compound, space group, theory, calculated bandgap [eV]
KNa5AlAs3, P-1, HSE06, 1.24
monoclinic MgSr₂TeO₆, #12, HSE06, 4.58
orthorhombic TaHfRb₂ON₃, #61, HSE06, 3.21
trigonal Pt₃Re₄, #164, r²SCAN, 0.00
monoclinic OF₇P, #12, HSE06, 6.11
rhombohedral NbTi₃Hg₃AgO₁₂, #146, r²SCANh, 2.96
tetragonal Be₂ZnO₃, #119, HSE06, 5.06
hexagonal VNb₂Na₃Te₆, #193, r²SCAN+rVV10, 0.08
monoclinic ZnHg₂Cs₂SiSe₆, #15, HSE06, 2.09
HgNbHS2, P-6m2, HSE06, 0.37
trigonal CaNa₃Si₈, #164, r²SCAN, 0.00
trigonal Zn₄H₂SCl₄, #156, HSE06, 4.85